Simulation summary

Q: What does PBEsol give for the (110) surface of Ag2CdGeSe2Te2 (space group Fmm2) (9.2 Å film)?
A: The surface energy is 0.37 J/m2.

Task: estimate the r2SCAN result for BCoNi₂(110) surface (space group No. 63) (12.9 Å thick film) (remark: doubtful: it includes the strain energy of another functional's geometry).
Answer: surface energy 2.56 J/m2

Task: estimate the r2SCAN result for the (110) surface of ZnTe (space group F-43m) (8.6 Å film).
Answer: surface energy 0.32 J/m2
In the lab, it shows a surface energy of 0.56 J/m² ((110) face, fracture energy, fracture experiments).

Q: What does HISS give for the (11-20) surface of Zr2Ni3Sn2 (space group R3m) (10.9 Å film) (remark: doubtful: it includes the strain energy of another functional's geometry)?
A: The surface energy is 1.92 J/m2.

Task: estimate the r2SCAN+SOC result for AgMg₆Pt₂(101̄0) surface (space group No. 164) (4.0 Å thick film) (remark: doubtful: it includes the strain energy of another functional's geometry).
Answer: surface energy 0.95 J/m2

Task: estimate the HSE06 result for F₄La₂S₂Sr(100) surface (space group No. 139) (6.0 Å thick film).
Answer: surface energy 0.87 J/m2

Q: What does optB88-vdW give for IrV₃(110) surface (space group No. 225) (4.2 Å thick film) (remark: doubtful: it includes the strain energy of another functional's geometry)?
A: The surface energy is 2.93 J/m2.

Q: What does HSE06 give for AuCuPd₄(110) surface (space group No. 123) (11.7 Å thick film) (remark: doubtful: it includes the strain energy of another functional's geometry)?
A: The surface energy is 1.44 J/m2.

Q: What does r2SCAN give for Cu₃Sn(112̄0) surface (space group No. 194) (11.0 Å thick film)?
A: The surface energy is 1.11 J/m2.

Task: estimate the PET-MAD-S 1.6 (machine-learned potential) result for AlIn₂Sb₃(010) surface (space group No. 44) (13.6 Å thick film).
Answer: surface energy 0.45 J/m2

Task: estimate the HSE06 result for CCaFO₃Rb(112̄0) surface (space group No. 187) (12.8 Å thick film).
Answer: surface energy 0.41 J/m2

Task: estimate the WC result for BeCdSe₂(100) surface (space group No. 31) (9.7 Å thick film) (remark: doubtful: it includes the strain energy of another functional's geometry).
Answer: surface energy 0.47 J/m2

Q: What does HSE06 give for As₃Y₂Zr(110) surface (space group No. 139) (11.3 Å thick film) (remark: doubtful: it includes the strain energy of another functional's geometry)?
A: The surface energy is 0.63 J/m2.

Q: What does r2SCAN give for Au₂Ba₈P(110) surface (space group No. 12) (15.9 Å thick film)?
A: The surface energy is 0.39 J/m2.

Q: What does rMS-RPBEl give for Mg₅Zr₄(100) surface (space group No. 139) (9.8 Å thick film) (remark: doubtful: it includes the strain energy of another functional's geometry)?
A: The surface energy is 1.06 J/m2.

Task: estimate the r2SCAN result for MgNaSb(001) surface (space group No. 129) (7.6 Å thick film).
Answer: surface energy 0.25 J/m2

Task: estimate the r2SCAN+SOC result for Cu₂NbZn₃(110) surface (space group No. 123) (4.0 Å thick film) (remark: doubtful: it includes the strain energy of another functional's geometry).
Answer: surface energy 1.56 J/m2

Q: What does r2SCAN give for the (11-20) surface of ZrCuGa (space group P-6m2) (6.2 Å film)?
A: The surface energy is 1.97 J/m2.

Q: What does HSEsol give for MoRh₂Zn(110) surface (space group No. 123) (7.9 Å thick film) (remark: doubtful: it includes the strain energy of another functional's geometry)?
A: The surface energy is 2.60 J/m2.

Task: estimate the PBEsol result for Ga₆Mn₅(001) surface (space group No. 71) (11.8 Å thick film).
Answer: surface energy 1.58 J/m2

Q: What does MACE-MPA-0 (machine-learned potential) give for Fe₅Pt(112̄0) surface (space group No. 166) (3.9 Å thick film) (remark: not the ground state)?
A: The surface energy is 1.13 J/m2.

Q: What does SevenNet-0 (machine-learned potential) give for hexagonal delafossite CuO₂Y(112̄0) surface (5.3 Å thick film)?
A: The surface energy is 0.94 J/m2.

Q: What does r2SCAN+SOC give for the (110) surface of RuPdGa2 (space group Fm-3m) (6.4 Å film) (remark: doubtful: it includes the strain energy of another functional's geometry)?
A: The surface energy is 1.31 J/m2.

Task: estimate the MACE-MPA-0 (machine-learned potential) result for CrRu₂(100) surface (space group No. 12) (18.5 Å thick film).
Answer: surface energy 2.88 J/m2

Task: estimate the HSE06 result for LuPPt(112̄0) surface (space group No. 187) (8.1 Å thick film) (remark: doubtful: it includes the strain energy of another functional's geometry).
Answer: surface energy 1.49 J/m2

Task: estimate the MACE-MPA-0 (machine-learned potential) result for EuGePt(001) surface (space group No. 198) (12.9 Å thick film).
Answer: surface energy 0.94 J/m2

Q: What does r2SCAN+SOC give for PdRh₂Ru(112̄0) surface (space group No. 166) (8.0 Å thick film)?
A: The surface energy is 2.49 J/m2.

Task: estimate the r2SCAN result for ordered LaSe₀.₈S₀.₂(100) surface (space group No. 139) (8.5 Å thick film).
Answer: surface energy 0.98 J/m2

Q: What does N12 give for AlRu₃Ti₂(110) surface (space group No. 123) (8.6 Å thick film)?
A: The surface energy is 2.69 J/m2.

Task: estimate the PBEsol result for NTiV₂(100) surface (space group No. 129) (4.5 Å thick film).
Answer: surface energy 2.91 J/m2

Q: What does r2SCAN+rVV10 give for Ag₂BGaS₄(100) surface (space group No. 82) (13.7 Å thick film)?
A: The surface energy is 0.89 J/m2.

Task: estimate the r2SCAN result for N₄Ta₃V(112̄0) surface (space group No. 187) (7.2 Å thick film) (remark: doubtful).
Answer: surface energy 3.13 J/m2